r²SCAN+rVV10 gives orthorhombic Ag3Sn(100)/cubic MgS(100) (remark: this method failed a lab check: work of separation) a W_sep of 0.499 J/m².

r²SCAN+rVV10 with HSE06 band edges gives monolayer SnS on NbS2 (remark: this method failed a lab check: a barrier's change between two contacts, against spectra) a φBn of 1.89 eV and a φBp of 0.244 eV.

r²SCAN+rVV10 predicts that Ni(001) in contact with KTaO3(110) has a film–substrate separation of 1.50 Å.

r²SCAN+rVV10 gives Fm-3m Na2O(111) on Fm-3m Li2S(111) a W_sep of 1.16 J/m², a minimum interfacial distance of 1.90 Å and an interfacial dipole shift of -0.963 eV.

r²SCAN+rVV10 predicts that Y3Si2Te2 in P-6m2 (remark: the crystal is unstable) has an energy released on reaction with solid magnesium of 0.92 eV per Mg atom.

When Li2HfO3 (C2/c) is measured, the formation enthalpy is -1774 kJ/mol, or -3.0644 eV/atom (monoclinic, 298 K). r²SCAN gives Li2HfO3 in C2/c a formation energy of -3.01 eV atom⁻¹.

r²SCAN+rVV10 with HSE06 band edges predicts that Cu(001) in contact with Ca-terminated CaSnO3(010) has a φBn of 0.534 eV.

r²SCAN+rVV10 with HSE06 band edges gives cubic GaSb(110)/hexagonal SrAs(10-10) a valence band offset Ev(GaSb) − Ev(SrAs) of 0.686 eV and a conduction band offset Ec(GaSb) − Ec(SrAs) of 0.729 eV.

r²SCAN+rVV10 predicts that cubic NaCl(110)/SiC(110) (F-43m), lattice match 2 has a W_sep of 0.689 J/m², a minimum interfacial distance of 2.35 Å and an interfacial dipole shift of -2.08 eV.

r²SCAN predicts that LiHf3Re2 in P4/nmm has a formation energy of -0.24 eV atom⁻¹.

r²SCAN with HSE06 band edges gives In on BP(001) (remark: this method failed a lab check: a barrier's change between two contacts on one III–V crystal; this method failed a lab check: a barrier's change between two nitrides or other such compounds on Si or Ge) a φBn of 1.06 eV and a φBp of 0.888 eV.

r²SCAN+rVV10 with HSE06 band edges gives rhombohedral PdCoO2(0001) on top of cubic AlSb(111)B, lattice match 2 (remark: this method failed a lab check: a barrier's change between two metals on one substrate) a φBn of 0.894 eV and a φBp of 0.660 eV.

r²SCAN+U gives FeTi2O5F in I41md a net spin moment of 0.00 μB/atom.

r²SCAN+rVV10 with HSE06 band edges predicts that TiO2(112) (I41/amd)/orthorhombic AlGaN2(100) [wurtzite (11-20)] has a valence band offset Ev(TiO2) − Ev(AlGaN2) of -0.968 eV and a conduction band offset Ec(TiO2) − Ec(AlGaN2) of -1.76 eV.

Experimentally, the interface of Si with Ge has a conduction band offset of 0.23 eV (in size, 298 K, n-Ge on p-Si heterojunction, capacitance-voltage) and a valence band offset of 0.81 eV (Ge's edge is the higher, (001) face, pseudomorphic, Ge strained to cubic Si, in situ XPS). HSE06 + spin-orbit coupling gives the Ge/Si heterojunction, pseudomorphic on Si0.5Ge0.5(001) a conduction band offset Ec(Si) − Ec(Ge) of -0.674 eV, a valence band offset Ev(Ge) − Ev(Si) of 0.785 eV, a calculated band gap Eg of Ge of 0.681 eV and a calculated band gap Eg of Si of 0.793 eV.

r²SCAN+rVV10 predicts that rhombohedral Bi(01-12)/cubic BaSe(100) (remark: this method failed a lab check: work of separation) has a W_sep of 0.483 J/m².

r²SCAN+rVV10 gives Pm-3m BaMoO3(100) on P3121 Te(10-10) (remark: this method failed a lab check: work of separation) a W_sep of 1.07 J/m².

r²SCAN gives MgV3O4 in P-4m2 a calculated bandgap of 1.55 eV.

r²SCAN+rVV10 gives hexagonal Cr2AlC(0001)/monoclinic Ta2O5(100) a minimum interfacial distance of 1.97 Å and an interfacial dipole shift of 0.158 eV.

r²SCAN+rVV10 gives cubic LiCl(100)/tetragonal PdSe(001) a W_sep of 0.431 J/m², a minimum interfacial distance of 2.47 Å and an interfacial dipole shift of -0.934 eV.

r²SCAN+rVV10 predicts that fcc Cu(100)/cubic Ir(100), lattice match 2 has a W_sep of 4.42 J/m², a minimum interfacial distance of 2.41 Å and a ΔΦ (Cu relative to Ir) of -1.15 eV.

r²SCAN+rVV10 gives hexagonal PtSn(10-11)/TiO2(100) (P42/mnm) (remark: this method failed a lab check: work of separation) a W_sep of 0.673 J/m².

r²SCAN+rVV10 predicts that trigonal MgI2(0001)/ilmenite-type CaSnO3(0001) has a W_sep of 0.262 J/m², a minimum interfacial distance of 3.27 Å and an interfacial dipole shift of 0.258 eV.

r²SCAN+rVV10 with HSE06 band edges gives tetragonal MnAl(001) on top of cubic ZnS(100), lattice match 2 (remark: this method failed a lab check: a barrier's change between two metals on one substrate) a φBn of 1.86 eV and a φBp of 1.54 eV.